Computed values

- tetragonal InPb4Te5(100) surface (space group No. 139), 9.0 Å thick film: PBE (remark: doubtful: it includes the strain energy of another functional's geometry) γ_surf 0.20 J/m^2
- trigonal Al2Co2Ga(11-20) surface (space group No. 156), 8.0 Å thick film: SevenNet-0 (machine-learned potential) γ_surf 1.49 J/m^2
- tetragonal As2Ga3P(100) surface (space group No. 119), 4.0 Å thick film: PBEsol+D3 γ_surf 0.76 J/m^2
- rhombohedral CGePbSi(11-20) surface (space group No. 160), 7.6 Å thick film: PBE (remark: doubtful: it includes the strain energy of another functional's geometry) γ_surf 0.74 J/m^2
- CoNi2Si6 (space group P-3m1), (11-20) surface, 3.8 Å film: PET-OMat-S (machine-learned potential) γ_surf 1.37 J/m^2
- FeB-type TiSi (space group Pnma), (001) surface, 7.4 Å film: MACE-MPA-0 (machine-learned potential) γ_surf 2.34 J/m^2
- PdNiSi2 (space group P21/m), (001) surface, 11.8 Å film: MACE-MPA-0 (machine-learned potential) γ_surf 1.56 J/m^2
- Ni2Cu (space group P-3m1), (11-20) surface, 6.3 Å film: PET-OMat-S (machine-learned potential) γ_surf 2.22 J/m^2
- rhombohedral CoCuSi4(11-20) surface (space group No. 166), 7.7 Å thick film: PET-OMat-S (machine-learned potential) γ_surf 1.11 J/m^2
- orthorhombic IrPtSi2(100) surface (space group No. 31), 5.3 Å thick film: revPBE (remark: doubtful: it includes the strain energy of another functional's geometry) γ_surf 1.90 J/m^2
- cubic SrF2 (space group Fm-3m), (110) surface, 4.1 Å film: PET-MAD-S 1.6 (machine-learned potential) γ_surf 0.61 J/m^2; vs expt.: SrF2 (fluorite, Fm-3m): surface energy = 0.26 J/m² (controlled cleavage)
- Al3As2Bi (space group I-4m2), (100) surface, 10.4 Å film: PBEsol γ_surf 0.62 J/m^2
- rutile tin dioxide(100) surface, 12.0 Å thick film: rigid-ion Morse (force field) γ_surf 2.20 J/m^2
- orthorhombic Al2Ga3Sb5(100) surface (space group No. 44), 8.7 Å thick film: PBE (remark: doubtful: it includes the strain energy of another functional's geometry) γ_surf 0.51 J/m^2
- C54-titanium disilicide(010) surface, 12.3 Å thick film: MACE-MPA-0 (machine-learned potential) γ_surf 2.00 J/m^2
- tetragonal CdTi(100) surface (space group No. 129), 8.6 Å thick film: PBEsol γ_surf 1.36 J/m^2
- rutile VO2 (space group P42/mnm), (001) surface, 7.0 Å film: PBEsol γ_surf 1.45 J/m^2
- ferroelectric sodium nitrite(110) surface, 9.1 Å thick film: r2SCAN γ_surf 0.17 J/m^2
- hexagonal C2NbTa(11-20) surface (space group No. 187), 9.2 Å thick film: PBE γ_surf 2.43 J/m^2
- trigonal Ag2AlCu(11-20) surface (space group No. 156), 7.1 Å thick film: PET-OMat-S (machine-learned potential) γ_surf 1.00 J/m^2
- HfMoN2 (space group P-6m2), (11-20) surface, 7.4 Å film: PBEsol γ_surf 1.77 J/m^2
- trigonal TiO2 (titanium dioxide) (space group No. 152), (10-11) surface plane, 3.9 Å thick film: LDA (remark: doubtful: it includes the strain energy of another functional's geometry) γ_surf 0.67 J/m^2; vs expt.: TiO2 (rutile, P42/mnm): mean surface energy = 2.2 J/m² (surface enthalpy)
- MgO (space group Fm-3m), (110) surface, 4.5 Å film: PBEsol (remark: doubtful: it includes the strain energy of another functional's geometry) γ_surf 2.67 J/m^2; vs expt.: MgO (Fm-3m): mean surface energy = 1.2 J/m² (approximate)
- 2H-gallium antimonide(10-10) surface, 11.2 Å thick film: PBEsol+D3(BJ) (remark: doubtful: it includes the strain energy of another functional's geometry) γ_surf 0.73 J/m^2